diamond cubic Si [Fd-3m], Zn on Si's site next to interstitial Fe, charge -1, spin 3/2, about C3v symmetry, nucleus: Fe with 1 Zn at 2.46 Å and 9 Si at 2.46 to 2.81 Å, part of the defect and with the most spin | HSE06 | spin density integrated over the atom's Voronoi cell 2.818 electrons | Ns↑ − Ns↓ in the atom's PAW sphere 0.018 electrons | net p-electron spin within the atom's projector augmented-wave sphere 0.018 electrons | integrated d spin density inside the atomic PAW sphere 2.744 electrons
alpha-quartz SiO2 [P3221], interstitial N, charge 0, spin 1/2, about C1 symmetry, nucleus: Si with 4 O at 1.61 to 1.62 Å, 2.74 Å from the atom with the most spin | HSE06 | spin density integrated over the atom's Voronoi cell 0.001 electrons
4H-silicon carbide, complex of B on the C site and B on the C site, 4H polytype, charge +1, spin 1/2, on the quasi-cubic site of C and the quasi-cubic site of C, about C1 symmetry, nucleus: Si with 3 C at 1.88 to 1.89 Å and 1 B at 1.95 Å, 3.46 Å from the atom with the most spin | HSE06 (remark: probably depends on the cell's size) | spin density integrated over the atom's Voronoi cell 0.013 electrons | Ns↑ − Ns↓ in the atom's PAW sphere -0.001 electrons | net p-electron spin within the atom's projector augmented-wave sphere 0.007 electrons | integrated d spin density inside the atomic PAW sphere 0.006 electrons
baddeleyite-type hafnia, Co on the Hf site, charge +1, spin 1, about C1 symmetry, nucleus: Hf with 7 O at 2.03 to 2.24 Å, 3.11 Å from the atom with the most spin | HSE06 (remark: a lower, rearranged state exists; the ground state is unsure) | spin density integrated over the atom's Voronoi cell 0.001 electrons | integrated d spin density inside the atomic PAW sphere 0.001 electrons